Calculated properties

amorphous HfO2 on monolayer WSe2, Se atom (bonded to 3 W at 2.50 to 2.55 Å; 3.1 Å from the defect's centre; 1.7 Å into the monolayer WSe2 from the interface) at a Se vacancy (charge -1; spin moment 1 μB; 1.6 Å into the monolayer WSe2 from the interface) in a stack
functional: PBEsol ΔSCF on HSE06+D3(BJ) geometries
remark: atoms' shifts narrowly missed their lab check; one small model of the interface
initial-state part of the Se 3d shift (relative to the same atom without the defect): -0.31 eV
final-state (screening) part of the Se 3d shift (relative to the same atom without the defect): 0.00 eV

corundum (Al2O3), point defect Er_Al, charge-neutral
functional: PBEsol
distance from Er to O (the 3 nearest O): 2.05 Å
stretching force constant between Er and O (the 3 nearest O): 15.4 eV/Å²
distance from Er to O (the 4th to 6th nearest O): 2.26 Å
stretching force constant between Er and O (the 4th to 6th nearest O): 3.7 eV/Å²

Rh growth on Rh(111) by thermal ALD with sequential exposures to RhF6 and AlH3(N(CH3)3), doses: 10 Pa for 2 s then 100 Pa for 10 s, with 5 s purges
functional: a mean-field microkinetic model on r2SCAN+rVV10//rev-vdW-DF2 (worse than guessing on published processes)
remark: this model missed its lab check; the slab's lower magnetic state isn't used; no growth of Rh, with solid AlF3 favoured; that may be false, as this functional puts deposition too far uphill; the co-reactant alone keeps depositing its own metal
net Rh growth per cycle (200 °C): 0.00 atoms/nm²
net Rh growth per cycle (300 °C): 0.00 atoms/nm²

free pair of neutral vanadium and gold atoms, zero of energy at infinitely separated atoms, lowest electronic state obtained
functional: scalar-relativistic Hartree-Fock
remark: not checked against measurements
interaction energy (0.3 Å apart): 10116.6 eV
interaction energy (0.35 Å apart): 6756.6 eV
interaction energy (0.4 Å apart): 4613.3 eV
interaction energy (0.45 Å apart): 3242.0 eV
interaction energy (0.5 Å apart): 2346.3 eV
interaction energy (0.6 Å apart): 1299.5 eV